| Compound | Case | Method | Remark | Result |
|---|---|---|---|---|
| MoOCl4* → MoOCl3* + Cl* on the Si-terminated Mo3Si(110) surface with 3.0 N(CH3)2/nm² preadsorbed | 1.35 nm² cell | harmonic transition-state theory on rev-vdW-DF2 | this method missed its lab check on clean surfaces' barriers; the layer rearranges into a higher form than its reference, and a lower one may exist; may be too fast, as any rise to the separated fragments isn't counted | log10 of the forward rate constant in s⁻¹ (200 °C) 10.3; log10 of the forward rate constant in s⁻¹ (300 °C) 10.7; log10 of the forward rate constant in s⁻¹ (400 °C) 10.9; log10 of the reaction probability per collision from the gas (300 °C, if the layer doesn't block it) 0.0 |
| Co(CO)3(NO)* → Co(CO)2(NO)* + CO* on Cl-precovered, Si-terminated CoSi2(111) (8.1 Cl/nm²) | 1.12 nm² cell | harmonic transition-state theory on optB88-vdW//rev-vdW-DF2 | the same calculation in rev-vdW-DF2 missed its lab check on clean surfaces' barriers; the surface itself rearranges; may be too fast, as any rise to the separated fragments isn't counted | log10 of the forward rate constant in s⁻¹ (200 °C) -1.5; log10 of the forward rate constant in s⁻¹ (300 °C) 1.3; log10 of the forward rate constant in s⁻¹ (400 °C) 3.3; log10 of the reaction probability per collision from the gas (300 °C, if the layer doesn't block it) -12.0 |
| reaction MoCl5* + B* → MoCl4* + BCl* on Mo(321) precovered with 16.2 B per nm² | 1.11 nm² cell | harmonic transition-state theory on optB88-vdW//rev-vdW-DF2 | the same calculation in rev-vdW-DF2 missed its lab check on clean surfaces' barriers; it may split as it lands; the search may have missed a lower arrangement of the layer; may be too fast, as any rise to the separated fragments isn't counted | log10 of the forward rate constant in s⁻¹ (200 °C, per site at unit coverages) 6.3; log10 of the forward rate constant in s⁻¹ (300 °C, per site at unit coverages) 7.5; log10 of the forward rate constant in s⁻¹ (400 °C, per site at unit coverages) 8.4 |
| elementary step CH3CHC* → CH2CHC* + H* on the Al/Cu-terminated θ-CuAl2(101) surface | - | harmonic transition-state theory on r2SCAN+rVV10//rev-vdW-DF2 | the same calculation in rev-vdW-DF2 missed its lab check on barriers | log10 of the forward rate constant in s⁻¹ (200 °C) -1.0; log10 of the forward rate constant in s⁻¹ (300 °C) 1.3; log10 of the forward rate constant in s⁻¹ (400 °C) 3.0; log10 of the backward rate constant in s⁻¹ (300 °C, per site at unit coverages) 1.6 |
| reaction Pt(CH3)3(Cp)* + H* → Pt(CH3)3* + CpH* on Si-terminated PtSi(011) (axes b < a < c) precovered with 2.5 H per nm² | 1.58 nm² cell | harmonic transition-state theory on rev-vdW-DF2 | this method missed its lab check on clean surfaces' barriers; the path may rise further; only an estimate, as no saddle converged; may be too fast, as any rise to the separated fragments isn't counted | log10 of the forward rate constant in s⁻¹ (200 °C, per site at unit coverages) 0.3; log10 of the forward rate constant in s⁻¹ (300 °C, per site at unit coverages) 2.3; log10 of the forward rate constant in s⁻¹ (400 °C, per site at unit coverages) 3.8 |
| reaction Ir(C2H4)2(acac)* → Ir(C2H4)2* + acac* on Ir(211) precovered with 6.6 CH3 per nm² | 1.82 nm² cell, acac: acetylacetonate | harmonic transition-state theory on optB88-vdW//rev-vdW-DF2 | the same calculation in rev-vdW-DF2 missed its lab check on clean surfaces' barriers; the barrier may be far too high, as the path may not begin at the reactant's lowest pose; DFT didn't follow the whole path; may be too fast, as any rise to the separated fragments isn't counted | log10 of the forward rate constant in s⁻¹ (200 °C) 0.1; log10 of the forward rate constant in s⁻¹ (300 °C) 1.9; log10 of the forward rate constant in s⁻¹ (400 °C) 3.2 |
| reaction HfCp2Cl* → HfCpCl* + (Cp)* on Si-terminated HfSi(210) (axes b < c < a) | - | harmonic transition-state theory on RPBE//rev-vdW-DF2 | - | log10 of the forward rate constant in s⁻¹ (200 °C) 10.6; log10 of the forward rate constant in s⁻¹ (300 °C) 11.0; log10 of the forward rate constant in s⁻¹ (400 °C) 11.3; log10 of the backward rate constant in s⁻¹ (300 °C, per site at unit coverages) 4.6 |
| the reaction Ru(cod)(CO)3* + O* → Ru(cod)(CO)2* + CO2* on Ru(0001) precovered with 7.5 O per nm² | 1.59 nm² cell, cod: 1,5-cyclooctadiene | harmonic transition-state theory on RPBE//rev-vdW-DF2 | a ligand is bound by another atom than usual; the barrier may be too low, as DFT didn't follow the whole path; DFT didn't follow the whole path; may be too fast, as any rise to the separated fragments isn't counted | log10 of the forward rate constant in s⁻¹ (200 °C, per site at unit coverages) -7.1; log10 of the forward rate constant in s⁻¹ (300 °C, per site at unit coverages) -3.4; log10 of the forward rate constant in s⁻¹ (400 °C, per site at unit coverages) -0.9 |
| reaction NiCp(NO)* + H* → Ni(NO)* + CpH* on Ni/Si-terminated NiSi(111) precovered with 2.6 H per nm² | 1.16 nm² cell | harmonic transition-state theory on RPBE//rev-vdW-DF2 | the layer rearranges into a higher form than its reference, and a lower one may exist; a lower path, on which other bonds change too, may exist; only an estimate, as no saddle converged; may be too fast, as any rise to the separated fragments isn't counted; further bonds break past the saddle | log10 of the forward rate constant in s⁻¹ (200 °C, per site at unit coverages) -9.4; log10 of the forward rate constant in s⁻¹ (300 °C, per site at unit coverages) -5.3; log10 of the forward rate constant in s⁻¹ (400 °C, per site at unit coverages) -2.5 |
| the reaction CHC(O)CHCC* → CHCCHCC* + O* on Al/Ru-terminated RuAl(110) | - | harmonic transition-state theory on RPBE//rev-vdW-DF2 | - | log10 of the forward rate constant in s⁻¹ (200 °C) 6.4; log10 of the forward rate constant in s⁻¹ (300 °C) 7.6; log10 of the forward rate constant in s⁻¹ (400 °C) 8.5; log10 of the backward rate constant in s⁻¹ (300 °C, per site at unit coverages) -0.6 |
| the reaction Ni(CH2CHCH2)(Cp)* → Ni(cyclo[CCHCHCHCH])(CH2CHCH2)* + H* on Si-terminated NiSi2(111) precovered with 15.6 Ni per nm² | 1.15 nm² cell | harmonic transition-state theory on RPBE//rev-vdW-DF2 | may be too fast, as any rise to the separated fragments isn't counted | log10 of the forward rate constant in s⁻¹ (200 °C) 3.7; log10 of the forward rate constant in s⁻¹ (300 °C) 5.4; log10 of the forward rate constant in s⁻¹ (400 °C) 6.6; log10 of the reaction probability per collision from the gas (300 °C) -9.6 |
| HCHO(a) → CH2(a) + O(a) on the Rh(111) surface with a preadsorbed fluorine density of 11.9 atoms/nm² | 1.01 nm² cell | harmonic transition-state theory on optB88-vdW//rev-vdW-DF2 | the same calculation in rev-vdW-DF2 missed its lab check on clean surfaces' barriers; the barrier may be too high, as the path starts above the reactants' lowest state; the layer rearranges into a higher form than its reference, and a lower one may exist | log10 of the forward rate constant in s⁻¹ (200 °C) -21.2; log10 of the forward rate constant in s⁻¹ (300 °C) -15.4; log10 of the forward rate constant in s⁻¹ (400 °C) -11.3; log10 of the backward rate constant in s⁻¹ (300 °C, per site at unit coverages) -4.4; log10 of the reaction probability per collision from the gas (300 °C, if the layer doesn't block it) -21.5 |
| Al(C2H5)2* + CuCl* → Al(C2H5)2Cl* + Cu* on Al/Cu-terminated η2-CuAl(001) (b < c < a setting) | - | harmonic transition-state theory on r2SCAN+rVV10//rev-vdW-DF2 | the same calculation in rev-vdW-DF2 missed its lab check on barriers; the path's real top is probably higher; only an estimate, as no saddle converged | log10 of the forward rate constant in s⁻¹ (200 °C, per site at unit coverages) 5.1; log10 of the forward rate constant in s⁻¹ (300 °C, per site at unit coverages) 6.4; log10 of the forward rate constant in s⁻¹ (400 °C, per site at unit coverages) 7.4; log10 of the backward rate constant in s⁻¹ (300 °C, per site at unit coverages) 7.8 |
| Cl loss from SiCl4* to give SiCl3* and Cl* on the Si-terminated (10-12) facet of NbSi2 already carrying 16.3 F adatoms per nm² | 1.53 nm² cell | harmonic transition-state theory on optB88-vdW//rev-vdW-DF2 | the same calculation in rev-vdW-DF2 missed its lab check on clean surfaces' barriers; the surface itself rearranges; the layer rearranges into a lower form than its reference; the layer has a lower arrangement that the search missed; the barrier may be too high, as the path starts above the reactants' lowest state; counts from the reactant's rearranged layer; the top may be too high, as its layer is in a higher form than the reactant's; may include a further rebuilding of the surface; may be too fast, as any rise to the separated fragments isn't counted | log10 of the forward rate constant in s⁻¹ (200 °C) -23.1; log10 of the forward rate constant in s⁻¹ (300 °C) -17.0; log10 of the forward rate constant in s⁻¹ (400 °C) -12.8 |
| step Al(N,N'-dimethylacetamidinate)Cl2* → AlCl2* + N,N'-dimethylacetamidinate* on Al-terminated Ni2Al3(10-11) | Me-amd: N,N'-dimethylacetamidinate | harmonic transition-state theory on optB88-vdW//rev-vdW-DF2 | the same calculation in rev-vdW-DF2 missed its lab check on barriers; the barrier may be far too high, as the path may not begin at the reactant's lowest pose | log10 of the forward rate constant in s⁻¹ (200 °C) 7.8; log10 of the forward rate constant in s⁻¹ (300 °C) 9.0; log10 of the forward rate constant in s⁻¹ (400 °C) 9.8; log10 of the backward rate constant in s⁻¹ (300 °C, per site at unit coverages) 8.7; log10 of the reaction probability per collision from the gas (300 °C) 0.0 |
| reaction H2* + I* → HI* + H* on Mo/Si-terminated tetragonal MoSi2(110) | - | harmonic transition-state theory on optB88-vdW//rev-vdW-DF2 | the same calculation in rev-vdW-DF2 missed its lab check on barriers | log10 of the forward rate constant in s⁻¹ (200 °C, per site at unit coverages) -1.2; log10 of the forward rate constant in s⁻¹ (300 °C, per site at unit coverages) 1.2; log10 of the forward rate constant in s⁻¹ (400 °C, per site at unit coverages) 2.8; log10 of the backward rate constant in s⁻¹ (300 °C, per site at unit coverages) 11.9 |
| dissociation of Si3H8* into SiH3SiH2SiH2* and H* on the Si-terminated C54 TiSi2(111) surface precovered with 5.9 I atoms/nm² | 1.36 nm² cell | harmonic transition-state theory on optB88-vdW//rev-vdW-DF2 | the same calculation in rev-vdW-DF2 missed its lab check on clean surfaces' barriers; it may split as it lands; the layer has a lower arrangement that the search missed; the layer rearranges into a higher form than its reference, and a lower one may exist | log10 of the forward rate constant in s⁻¹ (200 °C) 3.7; log10 of the forward rate constant in s⁻¹ (300 °C) 5.0; log10 of the forward rate constant in s⁻¹ (400 °C) 5.9 |
| reaction NiCp(NO)* → Ni(NO)* + (Cp)* on Al/Ni-terminated NiAl(110) precovered with 22.4 Ni per nm² | 0.94 nm² cell | harmonic transition-state theory on RPBE//rev-vdW-DF2 | the surface itself rearranges; the layer rearranges into a higher form than its reference, and a lower one may exist; an adsorbed state may be short-lived; only an estimate, as no saddle converged; may be too fast, as any rise to the separated fragments isn't counted | log10 of the forward rate constant in s⁻¹ (200 °C) 5.4; log10 of the forward rate constant in s⁻¹ (300 °C) 6.6; log10 of the forward rate constant in s⁻¹ (400 °C) 7.5 |
| the reaction Al(CH3)3I* + Cu* → Al(CH3)2I* + Cu(CH3)* on Cu(111) | - | harmonic transition-state theory on rev-vdW-DF2 | this method missed its lab check on barriers; an adsorbate has partly split; the path may rise further; only an estimate, as no saddle converged | log10 of the forward rate constant in s⁻¹ (200 °C, per site at unit coverages) 6.4; log10 of the forward rate constant in s⁻¹ (300 °C, per site at unit coverages) 7.2; log10 of the forward rate constant in s⁻¹ (400 °C, per site at unit coverages) 7.7 |
| reaction Al(N(CH3)2)3I* → Al(N(CH3)2)3* + I* on Al-terminated D023-ZrAl3(110) | - | harmonic transition-state theory on RPBE//rev-vdW-DF2 | - | log10 of the forward rate constant in s⁻¹ (200 °C) 5.9; log10 of the forward rate constant in s⁻¹ (300 °C) 7.1; log10 of the forward rate constant in s⁻¹ (400 °C) 7.9; log10 of the backward rate constant in s⁻¹ (300 °C, per site at unit coverages) 1.7 |
| the reaction MoO2Br2* + H* → MoO2Br* + HBr* on Si-terminated Mo5Si3(110) | - | harmonic transition-state theory on rev-vdW-DF2 | this method missed its lab check on barriers; a much lower path may exist | log10 of the forward rate constant in s⁻¹ (200 °C, per site at unit coverages) -7.7; log10 of the forward rate constant in s⁻¹ (300 °C, per site at unit coverages) -3.8; log10 of the forward rate constant in s⁻¹ (400 °C, per site at unit coverages) -1.0; log10 of the backward rate constant in s⁻¹ (300 °C, per site at unit coverages) 5.2 |
| NH3* + O* -> NH2* + OH* on Si/Ti-terminated Ti5Si3 (0001) | - | harmonic transition-state theory on RPBE//rev-vdW-DF2 | the program warned about an electronic state; an adsorbed atom has sunk below the surface | log10 of the forward rate constant in s⁻¹ (200 °C, per site at unit coverages) -3.7; log10 of the forward rate constant in s⁻¹ (300 °C, per site at unit coverages) -0.9; log10 of the forward rate constant in s⁻¹ (400 °C, per site at unit coverages) 1.1 |
| the reaction TaF5* + H* → TaF4* + HF* on Al-terminated Al3Ta(110) precovered with 17.2 H per nm² | 1.4 nm² cell | harmonic transition-state theory on r2SCAN+rVV10//rev-vdW-DF2 | the same calculation in rev-vdW-DF2 missed its lab check on clean surfaces' barriers; the surface itself rearranges; the barrier may be too high, as the path starts above the reactants' lowest state; the layer rearranges into a higher form than its reference, and a lower one may exist; the search may have missed a lower arrangement of the layer; may include a further rebuilding of the surface; only an estimate, as no saddle converged; may be too fast, as any rise to the separated fragments isn't counted | log10 of the forward rate constant in s⁻¹ (200 °C, per site at unit coverages) -36.0; log10 of the forward rate constant in s⁻¹ (300 °C, per site at unit coverages) -27.7; log10 of the forward rate constant in s⁻¹ (400 °C, per site at unit coverages) -21.8 |
| the reaction CH3OH* → CH2OH* + H* on Si-terminated ZrSi2(021) (axes c < a < b) | - | harmonic transition-state theory on rev-vdW-DF2 | this method missed its lab check on barriers | log10 of the forward rate constant in s⁻¹ (200 °C) -1.5; log10 of the forward rate constant in s⁻¹ (300 °C) 0.8; log10 of the forward rate constant in s⁻¹ (400 °C) 2.5; log10 of the backward rate constant in s⁻¹ (300 °C, per site at unit coverages) -5.1; log10 of the reaction probability per collision from the gas (300 °C) -9.2 |
| the reaction SiHCl3* → SiCl3* + H* on Ni-terminated δ-Ni2Si(100) (axes b < a < c) precovered with 5.7 Cl per nm² | 1.05 nm² cell | harmonic transition-state theory on r2SCAN+rVV10//rev-vdW-DF2 | the same calculation in rev-vdW-DF2 missed its lab check on clean surfaces' barriers; may be too fast, as any rise to the separated fragments isn't counted | log10 of the forward rate constant in s⁻¹ (200 °C) 10.8; log10 of the forward rate constant in s⁻¹ (300 °C) 11.2; log10 of the forward rate constant in s⁻¹ (400 °C) 11.5; log10 of the reaction probability per collision from the gas (300 °C, if the layer doesn't block it) 0.0 |
| reaction SiH3N(CH3)2* → N(CH3)2* + SiH3* on Si-terminated IrSi(011) (axes b < a < c) precovered with 7.6 Si per nm² | 1.57 nm² cell | harmonic transition-state theory on RPBE//rev-vdW-DF2 | may be too fast, as any rise to the separated fragments isn't counted | log10 of the forward rate constant in s⁻¹ (200 °C) 9.3; log10 of the forward rate constant in s⁻¹ (300 °C) 9.8; log10 of the forward rate constant in s⁻¹ (400 °C) 10.2; log10 of the reaction probability per collision from the gas (300 °C) -9.1 |
| reaction Si2H6* → 2 SiH3* on Ru/Si-terminated CsCl-type RuSi(110) precovered with 14.4 Si per nm² | 0.97 nm² cell | harmonic transition-state theory on rev-vdW-DF2 | this method missed its lab check on clean surfaces' barriers; the surface itself rearranges | log10 of the forward rate constant in s⁻¹ (200 °C) 0.0; log10 of the forward rate constant in s⁻¹ (300 °C) 2.0; log10 of the forward rate constant in s⁻¹ (400 °C) 3.5; log10 of the backward rate constant in s⁻¹ (300 °C, per site at unit coverages) -3.3; log10 of the reaction probability per collision from the gas (300 °C) -10.1 |
| elementary step Mo(NH)I3* → Mo(HI)NI2* on β-Mo2N(001) with Mo/N termination | - | harmonic transition-state theory on RPBE//rev-vdW-DF2 | the program warned about an electronic state; only an estimate, as no saddle converged | log10 of the forward rate constant in s⁻¹ (200 °C) -8.4; log10 of the forward rate constant in s⁻¹ (300 °C) -4.3; log10 of the forward rate constant in s⁻¹ (400 °C) -1.4 |
| loss of one Br atom from adsorbed SiHBr2 to the W(110) surface, leaving SiHBr* and Br* | - | harmonic transition-state theory on r2SCAN+rVV10//rev-vdW-DF2 | the same calculation in rev-vdW-DF2 missed its lab check on barriers | log10 of the forward rate constant in s⁻¹ (200 °C) 12.2; log10 of the forward rate constant in s⁻¹ (300 °C) 12.3; log10 of the forward rate constant in s⁻¹ (400 °C) 12.3; log10 of the backward rate constant in s⁻¹ (300 °C, per site at unit coverages) 0.6 |
| loss of one Cl atom from adsorbed Al(CH3)Cl2 to the Co(0001) surface, leaving Al(CH3)Cl* and Cl* | - | harmonic transition-state theory on r2SCAN+rVV10//rev-vdW-DF2 | the same calculation in rev-vdW-DF2 missed its lab check on barriers; a bond is so stretched that an adsorbate may be little more than its pieces; further bonds break past the saddle | log10 of the forward rate constant in s⁻¹ (200 °C) 12.5; log10 of the forward rate constant in s⁻¹ (300 °C) 12.4; log10 of the forward rate constant in s⁻¹ (400 °C) 12.4 |
| reaction ScCp2Cl* → Sc(cyclo[CCHCHCHCH])CpCl* + H* on Sc/Si-terminated ScSi(010) (axes c < a < b) | - | harmonic transition-state theory on RPBE//rev-vdW-DF2 | - | log10 of the forward rate constant in s⁻¹ (200 °C) 6.8; log10 of the forward rate constant in s⁻¹ (300 °C) 7.9; log10 of the forward rate constant in s⁻¹ (400 °C) 8.7; log10 of the backward rate constant in s⁻¹ (300 °C, per site at unit coverages) 3.4; log10 of the reaction probability per collision from the gas (300 °C) -5.0 |